First-principles data

Crystal  Symmetry  Case  Method  Remark  Result
CsRbTlSb(010) slab  Imm2  12.4 Å thick layer  HSEsol  -  electron affinity 1.47 eV
Pt6Al8Si  R-3  -  MACE-MPA-0 (machine-learned potential)  -  formation energy -0.92 eV per atom
Li2TlMnBr6  P-1  neutral bromine vacancy defect (site 3 of 3), periodic cell with 30 atoms  PBEsol+DMFT  -  largest lasting moment of a d shell in the paramagnet 4.834 μB; largest instantaneous moment of a d shell 4.850 μB
Zr2NiGe2  C2/m  -  r²SCAN  -  density of states within about 0.2 eV of the Fermi level 0.510 states/eV per atom
BaAg2AlSe4  I222  neutral silver-on-aluminum antisite, 32-atom supercell, referenced to the pure elements  r²SCAN+D3(BJ)-ATM  -  formation energy 3.84 eV
Zr2TiO6  P42/mnm  (100) surface, 9.5 Å film  HSE  -  mean distance to the nearest neighbour 1.928 Å; distance between the film's outermost nuclei 9.282 Å; shortest distance between two atoms 1.810 Å
La2BiS  R-3m  barium atom occupying a lanthanum lattice site, sublattice concentration 1/14  MACE-MPA-0 (machine-learned potential)  -  substitution energy 0.56 eV
Sn3SiAs4S4  P1  -  LDA  -  computed band gap 0.75 eV
YNi2Zn4  -  (100)-oriented film, film thickness ~10 Å, plane indexed on the ordered lattice, Hg replacing the outermost Zn atoms  r²SCAN  -  work function 4.37 eV
LiAlSi2O6(001) slab  C2/c  7.4 Å thick layer  HISS  -  ionization potential 7.98 eV
EuHgGeSe4  Ama2  Ga substituting for Ge, 1 in 4  r²SCAN  -  net spin moment of the cell 27 μB; largest spin moment on one atom 6.757 μB
Hf3PTe3  P2_1/m  -  GGA-PBEsol  -  volume 23.7 Å³ per atom
Mg4Co(001) slab  C2/c  3.9 Å thick layer  r²SCAN  -  net magnetic moment 0.29 μB per atom
S  P32  Co substituting for S (site 2 of 2), 1 in 27  r²SCAN+rVV10  -  net spin moment of the cell 3 μB; largest spin moment on one atom 2.204 μB
BeCd3Te4(100) slab  I-42m  6.3 Å thick layer  r²SCAN  -  ionization potential 5.37 eV
Zr2MoN3  C2/m  -  HSE12s  -  density of states within about 0.4 eV of the Fermi level 0.238 states/eV per atom
Mg3ZnO4(100) slab  Imm2  8.7 Å thick layer  r²SCAN+D3(BJ)  -  electron affinity 2.38 eV
Hf2TiCu4Si4  Immm  -  r²SCAN  -  density 8.194 g/cm³; mean distance to the nearest neighbour 2.438 Å; lattice constant a 3.890 Å; lattice constant b 6.255 Å; lattice constant c 12.85 Å; mean distance from Hf to its 6 nearest neighbours 2.795 Å
Y2CoS2Te2O14  P-1  lutetium atom occupying an yttrium lattice site, sublattice concentration 1/4  r²SCAN+rVV10  doubtful: it includes the strain energy of another functional's geometry  substitution energy 0.32 eV
Cd8S3Se5  P3m1  neutral S vacancy (site 3 of 3), 48-atom cell  HSE  -  computed widest gap near the Fermi level 1.614 eV; computed gap between filled and empty levels 1.614 eV
Hf5NbRh4  P4/mmm  -  GGA-PBEsol  -  formation energy -0.68 eV per atom
HfGaAl  P4/nmm  -  r²SCAN  -  lattice constant a 3.863 Å; lattice constant c 6.962 Å; density 8.796 g/cm³; mean distance to the nearest neighbour 2.701 Å; shortest distance between two atoms 2.697 Å
ferric vanadate  I-4m2  nitrogen atom occupying an oxygen lattice site, sublattice concentration 1/16  PBEsol+DMFT  -  largest lasting moment of a d shell in the paramagnet 4.551 μB; largest instantaneous moment of a d shell 4.596 μB
Fr2TlAlF6(110) slab  Fm-3m  9.6 Å thick layer  HSE  -  ionization potential 7.39 eV
Rh3CoNi3Al7  P1  -  r²SCAN-L  -  density of states within about 0.4 eV of the Fermi level 0.509 states/eV per atom
Ta3Nb2Au  Cmmm  -  LDA  -  density of states within about 0.4 eV of the Fermi level 0.879 states/eV per atom
AuCuSi  F-43m  -  r²SCAN  -  computed band gap 0.00 eV
LaPd2Au(001) slab  Pmma  13.7 Å thick layer  HSE  -  work function 3.77 eV
MgMnSTe  Pmc2_1  -  PBEsol+DMFT  -  largest lasting moment of a d shell in the paramagnet 4.829 μB; largest instantaneous moment of a d shell 4.847 μB
Hf2NbAl  Cmcm  (010) surface, 9.9 Å film  HSEsol  -  computed band gap 0.00 eV
BaSbAsO6  P312  neutral interstitial arsenic, 27-atom supercell, referenced to the pure elements  SevenNet-l3i5+D3(BJ) (machine-learned potential)  -  formation energy 2.34 eV
SrGaSi  I4_1md  sodium atom occupying a strontium lattice site, sublattice concentration 1/10  GGA-PBEsol  -  density of states within about 0.4 eV of the Fermi level 0.437 states/eV per atom